Calculated properties

Formula	System	Functional	Remark	Result
a 5-atom Cu cluster on Si(100)-(2×1), with one NH2 and one H on each dimer, and every NH2 on the same side of the row	lowest form found, unreacted with the surface	DFT (PBEsol)	the same calculation in r2SCAN+rVV10 missed its lab check; may include a change of the surface itself; an atom lies within the surface; rests on an intact structure that is metastable against reacting with the surface	energy per atom relative to the bulk metal 0.95 eV; binding energy per atom against free atoms (positive if bound) 3.12 eV; energy to split into adsorbed clusters of 3 and 2 atoms 0.74 eV
a 4-atom Pt cluster on a free monolayer of MoS2, with one top S in 16 missing	lowest form found, unreacted with the surface	DFT (PBEsol)	the same calculation in r2SCAN+rVV10 missed its lab check	energy per atom relative to the bulk metal 1.32 eV